Simulation summary

Y2Sb (P4/nmm), (100) surface, 4.4 Å film by LDA (remark: doubtful: it includes the strain energy of another functional's geometry) -> surface energy per unit area 1.20 J/m^2
AgHg2AlS4 (I-42m), (100) surface, 8.6 Å film by HSE06 -> surface energy per unit area 0.34 J/m^2
HfTi$_5$In$_6$ (Immm, No. 71), (001) face, 6.3 Å slab by HSE12 (remark: doubtful: it includes the strain energy of another functional's geometry) -> surface energy per unit area 1.59 J/m^2
Ti$_3$RuPd$_4$ (P4/mmm, No. 123), (110) face, 11.2 Å slab by r2SCAN+D3(BJ) -> surface energy per unit area 2.34 J/m^2
B2 ScAg, (110) face, 7.2 Å slab by PET-OMat-S (machine-learned potential) -> surface energy per unit area 1.03 J/m^2
BaCaLa (P4/nmm, No. 129), (100) face, 9.8 Å slab by PET-OMat-S (machine-learned potential) -> surface energy per unit area 0.42 J/m^2
RhNi4Cu4 (I4/mmm), (110) surface, 10.7 Å film by HSE06 (remark: doubtful: it includes the strain energy of another functional's geometry) -> surface energy per unit area 0.60 J/m^2
Sc$_4$CNO$_2$ (I4/mmm, No. 139), (100) face, 9.0 Å slab by vdW-DF-C09 (remark: doubtful: it includes the strain energy of another functional's geometry) -> surface energy per unit area 1.53 J/m^2
CsO3Br (R3m), (11-20) surface, 9.7 Å film by PBEsol -> surface energy per unit area 0.17 J/m^2
MgZn$_2$N$_2$ (P$\bar{3}$m1, No. 164), (11$\bar{2}$0) face, 5.0 Å slab by LDA (remark: doubtful: it includes the strain energy of another functional's geometry) -> surface energy per unit area 2.05 J/m^2
In$_3$Se (R$\bar{3}$m, No. 166), (11$\bar{2}$0) face, 9.8 Å slab by PET-MAD-S 1.6 (machine-learned potential) -> surface energy per unit area 0.35 J/m^2
RuIrCuAl (P4mm, No. 99), (110) face, 4.0 Å slab by HISS+SOC (remark: doubtful: it includes the strain energy of another functional's geometry) -> surface energy per unit area 2.27 J/m^2